Crystal; Space group; System; Method; Remark; Result
tetragonal Fe1 Mn1 V2; P4/mmm; -; DFT-LDA; -; "density of states N(E) averaged over approximately EF ± 0.4 eV 0.988 states/eV per atom; spin polarization P close to the Fermi level 22.60 %; largest local spin magnetic moment μ_spin 0.578 μB"
TiMoS3Se; P3m1; Sb substituting for S (site 3 of 3), 1 in 12; PBE+D3(BJ); -; density of states N(E) averaged over approximately EF ± 0.4 eV 0.354 states/eV per atom
HfTa2NbN4; P-6m2; -; AM05; -; density of states N(E) averaged over approximately EF ± 0.4 eV 0.230 states/eV per atom
rhombohedral Ca1 Ir3 O8 Sr1; R3m; N_O defect (site 3 of 4), 1 in 16; DFT (PBE); -; density of states N(E) averaged over approximately EF ± 0.4 eV 0.462 states/eV per atom
cubic Au7 Cr1; Fm-3m; Au_Cr^0 defect, 32-atom cell; DFT-LDA; -; "density of states N(E) averaged over approximately EF ± 0.4 eV 0.331 states/eV per atom; spin polarization P close to the Fermi level -0.20 %; total spin magnetic moment of the cell 12.82 μB; largest local spin magnetic moment μ_spin 3.684 μB"
rhombohedral Ag1 Mg1; R-3m; Ag_Mg^0 defect, 32-atom cell; DFT (PBEsol); -; density of states N(E) averaged over approximately EF ± 0.4 eV 0.321 states/eV per atom
B2 TiRu; Pm-3m; W substituting for Ti, 6.25% W; DFT (PBE); -; density of states N(E) averaged over approximately EF ± 0.4 eV 0.386 states/eV per atom
tetragonal Al6 Ti1 W1; P4/mmm; -; DFT-LDA; -; density of states N(E) averaged over approximately EF ± 0.4 eV 0.365 states/eV per atom
orthorhombic platinum silicide; Pnma; Pd_Pt defect, under -2% of biaxial strain in the (001) plane, 25% Pd; DFT-LDA; -; density of states N(E) averaged over approximately EF ± 0.4 eV 0.248 states/eV per atom
hexagonal copper germanide (Cu3Ge); P-6m2; -; r2SCAN meta-GGA; -; density of states N(E) averaged over approximately EF ± 0.4 eV 0.304 states/eV per atom
Si6C5Sn; Pmm2; -; DFT-LDA; -; density of states N(E) averaged over approximately EF ± 0.4 eV 0.107 states/eV per atom
cubic copper (Cu); Fm-3m; V_Cu^0 defect, 27-atom cell; DFT (PBEsol); -; density of states N(E) averaged over approximately EF ± 0.4 eV 0.270 states/eV per atom
Pt4SiGe3; Pm; -; DFT (PBE); -; density of states N(E) averaged over approximately EF ± 0.4 eV 0.266 states/eV per atom
orthorhombic Hf1 N3 Ti2; Immm; -; revPBE; -; density of states N(E) averaged over approximately EF ± 0.4 eV 0.418 states/eV per atom
trigonal Mo3 N4 Ti1; P-3m1; B_N defect (next to 3 Mo and 3 Ti), under +2% of biaxial strain in the (0001) plane, 6.25% B; DFT-LDA; -; density of states N(E) averaged over approximately EF ± 0.4 eV 0.385 states/eV per atom
orthorhombic Ni1 Pt1 Si2; Pmn2_1; Si_Pt^0 defect, 32-atom cell; r2SCAN meta-GGA; -; density of states N(E) averaged over approximately EF ± 0.4 eV 0.327 states/eV per atom
tetragonal Mo1 Ni1; P4/mmm; W_Mo defect, under +1.6% of biaxial strain in the (001) plane, 6.25% W; DFT (PBEsol); -; density of states N(E) averaged over approximately EF ± 0.4 eV 1.016 states/eV per atom
Zr2Pt3S3Se7; P3m1; As substituting for Se (site 7 of 7), 14.3% As; DFT-LDA; -; density of states N(E) averaged over approximately EF ± 0.4 eV 0.243 states/eV per atom
cubic Co1 Ir1 V6; Pm-3; Ni_Co defect, 1 in 4; TPSS; -; density of states N(E) averaged over approximately EF ± 0.4 eV 0.931 states/eV per atom
tetragonal In1 Li1 O1; P4/mmm; under -1.5% of biaxial strain in the (001) plane (on the ordered crystal's own axes); WC; -; density of states N(E) averaged over approximately EF ± 0.4 eV 0.166 states/eV per atom
NbSiC2; P3m1; W substituting for Nb (site 1 of 2), 1 in 8; r2SCAN meta-GGA; -; density of states N(E) averaged over approximately EF ± 0.4 eV 0.305 states/eV per atom
CoAl; R-3m; -; r2SCAN meta-GGA; doubtful; density of states N(E) averaged over approximately EF ± 0.4 eV 0.385 states/eV per atom
tetragonal Hf1 Si2 Ta1; P4/mmm; Hf_Ta^0 defect, 32-atom cell; r2SCAN meta-GGA; -; density of states N(E) averaged over approximately EF ± 0.4 eV 0.445 states/eV per atom
NbW3S4Se4; P3m1; -; LDA (VWN); -; density of states N(E) averaged over approximately EF ± 0.4 eV 0.213 states/eV per atom
Pb3Si5; Pmm2; P substituting for Si (site 2 of 5), 1 in 20; r2SCAN meta-GGA; -; density of states N(E) averaged over approximately EF ± 0.4 eV 0.297 states/eV per atom
trigonal C2 Si1 W1; P3m1; V_C^0 defect (next to 4 Si), under -0.5% of biaxial strain in the (0001) plane (on the ordered crystal's own axes), 32-atom cell; DFT (PBEsol); -; density of states N(E) averaged over approximately EF ± 0.4 eV 0.364 states/eV per atom
trigonal Ge3 Si2 Sn1; P3m1; B_Si defect (site 2 of 2), 1 in 8; PW91; -; density of states N(E) averaged over approximately EF ± 0.4 eV 0.096 states/eV per atom
orthorhombic Co3 Ni1 Si8; Pmmm; Zn_Co defect (site 2 of 2), 1 in 6; DFT-LDA; -; density of states N(E) averaged over approximately EF ± 0.4 eV 0.189 states/eV per atom
orthorhombic Co1 Ge2 Rh1 V2; Pmn2_1; -; vdW-DF-cx; -; density of states N(E) averaged over approximately EF ± 0.4 eV 0.938 states/eV per atom
tetragonal As1 Nb1 Si1; P4/nmm; Cu_Si defect, 1 in 8; DFT (PBEsol); -; density of states N(E) averaged over approximately EF ± 0.4 eV 0.328 states/eV per atom
NbW3S7Se; Pm; neutral S vacancy (site 7 of 7), 24-atom cell; GFN1-xTB (tight binding); -; density of states N(E) averaged over approximately EF ± 0.4 eV 0.210 states/eV per atom
monoclinic Ir1 Ni2 Pt4 Ru1 Si8; Cm; -; DFT-LDA; -; density of states N(E) averaged over approximately EF ± 0.4 eV 0.269 states/eV per atom